{"formula": "Pb2HfNbO6", "sg": "I4mm", "case": "neutral O vacancy (site 2 of 3), 30-atom cell, from the pure elements", "xc": "MACE-MPA-0 (machine-learned potential)", "formation energy [eV]": 5.20}
{"formula": "Cu₆GaO₈", "sg": "I4/mmm, #139", "case": "nickel at the copper position (Ni_{Cu}), sublattice concentration 1/12", "xc": "DFT-r2SCAN", "energy of substitution [eV]": -0.84}
{"formula": "Ti₅Nb₅Mo₂", "sg": "C2/m, #12", "case": "neutral titanium-site vacancy (V_{Ti}) (next to 3 Mo, 8 Nb and 3 Ti), 36-atom supercell", "xc": "r2SCAN+D3(BJ)-ATM", "density of states N(E) averaged over approximately E_F ± 0.4 eV [states/eV per atom]": 1.289}
{"formula": "YFe₂Ge₂", "sg": "I4/mmm, #139", "xc": "v2-sregTM", "net spin moment [μB per atom]": 0.34}
{"formula": "Ti₂Pt₂GaSb", "sg": "I4̄2d, #122", "xc": "DD-r2SCANH", "computed width of the largest electronic gap close to E_F [eV]": 1.219, "computed energy separation between the highest filled and lowest empty states [eV]": 1.219}
{"formula": "Co₅Pt₃Ge₄", "sg": "Pm, #6", "xc": "PBEsol+DMFT", "computed VBM–CBM gap [eV]": 0.00}
{"formula": "Mg₂YSi₂", "sg": "P4/mmm, #123", "case": "neutral yttrium-site vacancy (V_{Y}), 30-atom supercell", "xc": "DFT (LDA)", "density of states N(E) averaged over approximately E_F ± 0.4 eV [states/eV per atom]": 0.318}
{"formula": "SrIr₂In₂", "sg": "I4/mmm, #139", "case": "germanium at the indium position (Ge_{In}), sublattice concentration 1/10", "xc": "DFT-HSE06", "density of states N(E) averaged over approximately E_F ± 0.4 eV [states/eV per atom]": 0.400}
{"formula": "(110) Hf₂ZnIn surface", "sg": "P4/mmm, #123", "case": "6.4 Å thick film", "xc": "DFT-r2SCAN", "density of states N(E) averaged over approximately E_F ± 0.2 eV [states/eV per atom]": 0.932}
{"formula": "(101̄0) U₂Ni₃Al surface", "sg": "P6₃/mmc, #194", "case": "13.4 Å thick film", "xc": "DFT (LDA)", "density of states N(E) averaged over approximately E_F ± 0.2 eV [states/eV per atom]": 2.053, "spin polarization near the Fermi level [%]": 22.90, "maximum site-projected spin moment [μ_B]": 0.914}
{"formula": "Mn2Fe2Co", "sg": "R-3m", "xc": "DFT-r2SCAN", "compression modulus [GPa]": 305}
{"formula": "Ba₂ZnSn", "sg": "P2₁/m, #11", "xc": "DFT-r2SCAN", "lattice parameter a [Å]": 7.074, "length of lattice vector b [Å]": 4.839, "cell length c [Å]": 9.491, "mass density [g/cm^3]": 4.979, "mean nearest-neighbour distance [Å]": 3.232, "conventional unit cell angle β [degrees]": 109.6}